Computed values

When LiHfOsSb (F4̄3m) is calculated with DFT-r2SCAN, the formation energy is -0.52 eV per atom.

When SmCl₂F (C2/c) is calculated with DFT-r2SCAN, the density is 4.56 g/cm³ and the energy above competing phases is 12 meV/atom.

We ran DFT-HSE06 on Bi₄Th₃O₁₁I₂ (Cm) and found that its computed least direct gap is 2.63 eV.

We ran DFT-HSE06 on Rb₂AsTe₂ (P1̄) and found that its computed band gap is 2.17 eV.

We ran DFT-PBE on CeMn₂Si₂ (I4/mmm) and found that its volume is 16.1 Å³ per atom.

We ran DFT-PBE on YCoBH (P4/nmm) and found that its magnetic moment is 0.00 μB per atom.

We ran r2SCAN+U on Co₃Fe₆Ga₃O₁₆ (R3m) and found that its magnetic moment is 0.00 μB per atom.

We ran DFT-PBE on Sc₂TiPt₅ (P4/mmm) and found that its magnetic moment is 0.00 μB per atom.

We ran DFT-r2SCAN on Na₂Sr(AsO₄)F (I4/mcm) and found that its volume is 13.0 Å³ per atom.

When LiTaTeO₆ (R3) is calculated with DFT-r2SCAN, the volume is 11.3 Å³ per atom.

We ran r2SCAN+rVV10 on Mn₂FeOF₅ (Cm) and found that its computed least direct gap is 1.02 eV.

We ran r2SCAN+rVV10 on TlYTe2 (P63/mmc) and found that its density is 6.66 g/cm³, its energy above competing phases is 7 meV/atom and its cohesive energy is 4.16 eV/atom. When TlYTe2 (α-NaFeO2 type, R-3m) is measured, the density is 6.49 g/cm³ (X-ray density).